DFT results

| Compound | Symmetry | System | Method | Remark | Surface energy per unit area [J m-2] | measured |
|---|---|---|---|---|---|---|
| (321) Sc4NbGe3 surface | I4/mcm | - | DFT-LDA | - | 1.79 | - |
| (21-30) ScNb3Mo2N6 surface | P-6 | - | r2SCAN meta-GGA | - | 2.82 | - |
| (001) BeGe20Si10N40 surface | Pm | - | r2SCAN meta-GGA | may be polar | 2.13 | - |
| (210) OI-titanium(IV) oxide surface | Pbca | - | r2SCAN meta-GGA | - | 1.15 | TiO2 (brookite, Pbca): mean surface energy = 1 J/m² (calorimetry) |
| (101) Ba2RuN4 surface | Pnma | - | r2SCAN+rVV10 | - | 0.81 | - |
| (310) Ni4IrB3 surface | I4/mcm | spin polarisation off | r2SCAN meta-GGA | - | 1.83 | - |
| Sr2La2As3 | R-3m | (0001) surface | r2SCAN+rVV10 | - | 0.34 | - |
| (310) Y4GaThS4 surface | I4/m | - | GGA-PBEsol | - | 0.79 | - |
| (011) TlAlO2 surface | Pna2_1 | - | r2SCAN meta-GGA | - | 0.81 | - |
| (312) Li6Cu4MgZn4Si5S20 surface | I-4 | - | r2SCAN meta-GGA | - | 0.60 | - |
| MgIr2Be2 | P4/mbm | (110) surface | r2SCAN meta-GGA | - | 1.97 | - |
| (100) BeCdSi2As4 surface | I-4 | - | r2SCAN meta-GGA | - | 0.70 | - |
| BiCoTeO6 | P-31c | (10-10) surface, no spin | r2SCAN meta-GGA | - | 1.10 | - |
| (01-12) RhPd5 surface | P-3m1 | - | r2SCAN meta-GGA | - | 1.60 | - |
| (114) Cs8PdI6 surface | I4/mmm | - | r2SCAN+rVV10 | - | 0.22 | - |
| (110) La2Al2O surface | Fd-3m | - | r2SCAN meta-GGA | - | 0.96 | - |
| LaLuO3 | R-3 | (02-21) surface | r2SCAN meta-GGA | - | 0.89 | - |
| (1-23) Sc3Ge6SbTe12 surface | P-1 | - | r2SCAN meta-GGA | - | 0.27 | - |
| (100) Ag16PbMg8Ge7Se32 surface | P-4 | - | r2SCAN meta-GGA | may be polar | 0.43 | - |
| (10-2) PdAl3F12 surface | P-1 | - | r2SCAN meta-GGA | - | 0.78 | - |
| (21-1) Y2HfSnW2O12 surface | P2 | - | r2SCAN meta-GGA | - | 0.79 | - |
| (112) ditantalum silicide surface | I4/mcm | - | r2SCAN meta-GGA | - | 2.66 | - |
| (001) AcScS3 surface | Pnma | - | r2SCAN+rVV10 | - | 0.92 | - |
| Fe5AlB4 | Pmmm | (111) surface | r2SCAN meta-GGA | - | 2.35 | - |